Simulation summary

gaseous CrO2Br2, name: dibromodioxochromium; binary-encounter-Bethe (BEB) theory on G0W0 levels//ωB97X-D3(BJ) (remark: not checked against measurements); total electron ionization cross section at 12 eV: 0.264 Å²; total electron ionization cross section at 15 eV: 1.97 Å²; total electron ionization cross section at 20 eV: 5.27 Å²; total electron ionization cross section at 30 eV: 9.56 Å²; total electron ionization cross section at 50 eV: 13.1 Å²; total electron ionization cross section at 70 eV: 13.9 Å²
low-cristobalite SiO2(101) (single-silanol coverage: 4.9 nm⁻²), loss peak (mostly the O-H stretch of hydrogen-bonded OH bonded to Si) in the infrared difference spectrum (after less before, reacting groups only, field normal to the surface, 20 cm-1 line width) of the step O-MoCl4* + SiH4 → O-MoHCl3* + SiH3Cl (earlier: MoCl5 binds at O-H and loses Cl as HCl), supercell cross-section 1.6 nm²; r2SCAN+rVV10 (remark: not checked against measurements; noisy force constants; the product may have lower forms); per-cell reduction in infrared intensity IIR, from peak height as a single-line equivalent: 70 km/mol
GaF3(01-12) slab at its fivefold-coordinated site, reaction Ga* + 3 F* + CH3CN(g) → Ga vacancy + GaF3(CH3CN)(g) at a top Ga atom (originally bonded to 5 F), 2.01 nm^2 surface supercell; RPBE//r2SCAN+rVV10 (remark: not checked against measurements); overall reaction energy per atom removed: 1.41 eV
elementary step CH3CH2I* → CH2CH2I* + H* on F-covered Mo(110) with 10.7 preadsorbed F atoms per nm², cell cross-section 1.12 nm^2; r2SCAN+rVV10//rev-vdW-DF2 (remark: the same calculation in rev-vdW-DF2 missed its lab check on clean surfaces' barriers; the layer has a lower arrangement that the search missed; the barrier may be too high, as the path starts above the reactants' lowest state; the layer rearranges into a higher form than its reference, and a lower one may exist; the clean surface's value is doubtful); transition-state energy relative to that on the clean surface, both referenced to the gas phase: 1.34 eV
monoclinic zirconia (space group P2_1/c), Sc dopant on a Zr site, spin-polarized, total moment 1 μB at charge state 0 and 0 μB at charge state -1; HISS (remark: the same atoms are lower as another defect; the host also self-traps holes; such values missed their lab check); vertical excitation energy from the VBM to the defect level, initial charge state 0: 2.64 eV
the aqueous equilibrium [Fe(C2H4NO2)(H2O)4]⁺ + C2H4NO2⁻ ⇌ [Fe(C2H4NO2)2(H2O)2] + 2 H2O, ligand, in any protonation state: glycinate; PBE0-D3(BJ)/SMD//B3LYP-D4 with no outer waters (remark: the same calculation in ωB97M-V/SMD missed its lab check; the method's mean absolute error on like measurements is 10.0 log units); log10 of the complex formation constant at 25 °C: 10.2
surface reaction CCHCHCHCCHCHC(ads) + O(ads) → CCHCHCCCHCHC(ads) + OH(ads) on Pt(111); optB88-vdW//rev-vdW-DF2 (remark: not checked against measurements); reaction energy for separately adsorbed reactants and products: -0.07 eV
W (tungsten) (space group Im-3m), Al_W + O_i defect complex, 108-site supercell, pair separation 3.64 Å, 1 common host neighbor, O coordinated by 4 W; r²SCAN; excess relaxation volume of the pair over the two separated defects combined: 0.1 Å3; maximum host-atom displacement: 0.22 Å; Bader charge on Al: 1.56 e; shortest Al-W interatomic distance: 2.75 Å; distance of the aluminum atom from its nominal lattice position: 0.03 Å; Bader charge on O: -1.27 e
β-Ga2O3 (space group C2/m), Ca on Ga's site next to F on O's site, charge +1, spin 1/2, on the O site with 3 Ga at a mean 1.91 Å and the Ga site with 6 O at a mean 2.00 Å, about C1 symmetry, nucleus: Ca with 5 O at 2.13 to 2.31 Å and 1 F at 2.24 Å, part of the defect, 2.31 Å from the atom with the most spin; DD-PBE0 on HSE06 geometries (remark: the isotropic part lacks core polarization); isotropic ⁴³Ca hyperfine coupling a: 2.17 MHz; anisotropic ⁴³Ca hyperfine constant b (A∥ = a + 2b): -0.49 MHz
germanium-I, defect pair of substitutional Si and substitutional N, at the measured lattice, charge 0, spin 1/2, about Cs symmetry, nucleus: Si with 1 N at 1.80 Å and 3 Ge at 2.42 to 2.50 Å, part of the defect, 3.8 Å from the atom with the most spin; r2SCAN on HSE06 geometries (remark: the isotropic part lacks core polarization); isotropic HFCC of ²⁹Si: -0.10 MHz; anisotropic ²⁹Si hyperfine constant b (A∥ = a + 2b): -1.02 MHz
boundary diffusion of the substitutional-Si/Ni-site-vacancy pair along the Σ3 (111) symmetric tilt boundary with [1-10] tilt axis in CsCl-type NiAl; RPBE (remark: not checked against measurements; the defect's lowest form includes an antisite, and might come apart); point-defect segregation energy from bulk NiAl (negative if exothermic): -1.23 eV
third transition state in the aqueous cleavage of the Si-Si bond of Si(OH)3-SiH2PH2 (a cluster model of phosphorus-doped silicon) by OH⁻, 3 further explicit waters, etchant at 1 mol/L, associative path; at this point: H transfer; ωB97M-V/SMD//B3LYP-D4; intrinsic atomic orbital (IAO) charge on the Si center: 1.91 e; IAO charge on the leaving Si: 0.03 e
O-vacancy center plus extra H in the near-interface region of the HfO2/Si(001) structure, 1.1 Å into the amorphous HfO2 from interface 1, the upper (001) face of silicon against HfO2; HISS (remark: one site in one model; not checked against measurements); H binding energy at fixed charge state q = 0 (free-atom reference, positive = bound): 1.54 eV; binding energy relative to an isolated H atom with the Fermi level at the Si valence band maximum (positive = bound): 3.36 eV; Eb vs. free H atom (EF at Si midgap, positive if bound): 2.65 eV
gaseous Co(CO)(NO)(PF3), name: carbonyl(nitrosyl)(trifluorophosphine)cobalt; G0W0@ωB97X-D3(BJ)//ωB97X-D3(BJ) (remark: not checked against measurements; spin-contaminated); binding energy of occupied level 19 counted down from the HOMO, degenerate levels counted once: 17.7 eV; binding energy of occupied level 20 counted down from the HOMO, degenerate levels counted once: 18.9 eV; binding energy of occupied level 21 counted down from the HOMO, degenerate levels counted once: 19.6 eV; binding energy of occupied level 22 counted down from the HOMO, degenerate levels counted once: 19.7 eV; binding energy of occupied level 23 counted down from the HOMO, degenerate levels counted once: 20.7 eV; binding energy of occupied level 24 counted down from the HOMO, degenerate levels counted once: 22.5 eV
aqueous HF-assisted H2O2 oxidation of the Ge-H bond of GeH2(GeH3)-H, a cluster model for germanium, 3 additional explicit water molecules, 1 M preassociated etchant, single-step oxidation; ωB97M-V/SMD//B3LYP-D4 (remark: this method missed its lab check; probably too high, as this functional overestimates saddles with a long O-O bond); electronic energy of the transition state relative to the separated reactants (Ge-O forms, H-O forms, Ge-H breaks, O-O breaks and H transfer): 113.0 kJ/mol
WC (tungsten carbide) (space group P-6m2), bound Br–vacancy pair, with the vacancy on the C site,; r2SCAN+rVV10 on rescaled r2SCAN geometries (remark: not checked against measurements; the small cell strains the interstitial, raising its energy); common logarithm of the vacancy content per matrix atom that puts half of the Br in Br–vacancy complexes at 100 °C: -103.2; common logarithm of the vacancy content per matrix atom that puts half of the Br in Br–vacancy complexes at 400 °C: -56.9; common logarithm of the vacancy content per matrix atom that puts half of the Br in Br–vacancy complexes at 800 °C: -35.4
freestanding ZnO thin film with (10-10) orientation and 6 cation layers derived from the wurtzite structure (P63mc), 2×1, no adsorbates, 1 In_Zn + 1 N_O / 34 Å², dopants in cation layer 2 counted from the surface; r2SCAN on r2SCAN+rVV10 geometries (remark: not checked against measurements); solution energy (taking up bixbyite In2O3 and NH3 and giving off wurtzite ZnO and H2O): 2.059 eV per In; vacuum-level step change ΔΔE_vac (doped minus undoped, dopant side minus opposite side): 0.00 eV
Pb2ZrTiO6 (PZT 50/50) (space group R3m), Pd dopant on a Pb site, substitutional site 3a, coordination number 9 with O ligands, mean bond length at the site 2.77 Å; G0W0@r2SCAN + r2SCAN relaxation energies (remark: a lower state may be missing; less sure for a partly filled d or f shell; a charge may not be stable; the host's gap is unsure; not converged with the cell's size; not checked against measurements); trap level Et − Ev (0/−): 2.58 eV; trap level Et − Ev (−/2−): 2.73 eV
CoSi (cobalt monosilicide) (space group P2_13), single additional Si atom, kick-out configuration on an Co site; r2SCAN + defect scattering theory (remark: not checked against measurements; only the initial slope, as a whole at.% may add far less; may not be converged with the cell's size; less reliable, as a host atom has left its site); residual resistivity increase per at.% of defects, dilute limit: 1850 μΩ cm per at.%
InAlP2 (space group P-4m2), Ru interstitial defect; r²SCAN (remark: the spin is unsure; a lower state may be missing); μ_Ru in the PAW sphere at defect charge state q = 0: 1.41 μ_B; μ_Ru in the PAW sphere at defect charge state q = -1: 0.61 μ_B
amorphous ternary oxide containing indium and zinc in a mole ratio of 1 to 2, In atom (bonded to 6 O; 2.58 Å from the defect) at interstitial H (charge +1; as a hydroxyl; nearest metals Zn at 2.2 Å, Zn at 2.5 Å, In at 2.6 Å, In at 2.6 Å and In at 2.8 Å); LAK on r2SCAN geometries (remark: such values missed their lab check, which had only other elements; a learned potential made the glass); ¹¹⁵In NMR quadrupolar coupling parameter C_Q: -64 MHz
amorphous In-Zn oxide (In:Zn = 5:1), In atom (bonded to 5 O; 2.47 Å from the defect) at interstitial H (charge +1; as a hydroxyl; nearest metals In at 2.5 Å, In at 2.6 Å, In at 2.7 Å, In at 2.8 Å and In at 3.2 Å); r²SCAN (remark: not checked against measurements; a learned potential made the glass; without the cell's charged background, about 0.2 eV higher per unit of positive charge; with the core hole its sign may differ); initial-state In 1s core-level binding energy shift relative to the In average in the defect-free film: 0.11 eV; initial-state chemical shift of the In 1s XPS binding energy from the same atom's defect-free value: 0.21 eV
TS(IrH(CO)4 + O → Ir(CO)4 + OH, gas-phase abstraction), reaction in the triplet state; ωB97X-D3(BJ); Ir···H separation in the bond undergoing cleavage: 1.65 Å; Ir–H Mayer BO (bond being broken): 0.61; length of the forming O–H bond: 1.69 Å; Mayer's bond order for the nascent oxygen-hydrogen bond: 0.14
an extra Ni atom in amorphous SiO2 of low density, Fermi level at mid-gap; r2SCAN+rVV10 on r2SCAN geometries (remark: not checked against measurements; the glass is a bond-switching model; a higher charge may be more stable); preferred charge state: 1 e